Task: estimate the SevenNet-0 (machine-learned potential) result for Nb2CN [No. 44].
Answer: volume 11.5 Å³/atom

Task: estimate the PBE result for BaCuSnO4 [I4mm] (at 8 GPa).
Answer: volume 13.3 Å³/atom

Task: estimate the PBE result for ZrTi2Sr3O9 [No. 123] (at 2 GPa).
Answer: volume 12.9 Å³/atom

Q: What does PBE+D4 give for Bi3Sr4 [No. 220] (+3.6% shear strain between [110] and [001]) (remark: doubtful)?
A: The density of states within about 0.4 eV of the Fermi level is 0.547 states/eV per atom.